| Crystal | Case | Theory | Remark | ε(+1/0) − E_VBM, 4H-SiC [eV] |
|---|---|---|---|---|
| an O vacancy near the interface of nitrided SiO2 on the polar faces of 4H-SiC | 2.3 Å into the amorphous SiO2 from interface 2, the C face, (000-1), of 4H-SiC against nitrided SiO2, at a site bonded to 2 Si | TASK | one site in one model; a metastable level in HSE06; the same calculation in HSE06 missed its lab check | 0.01 |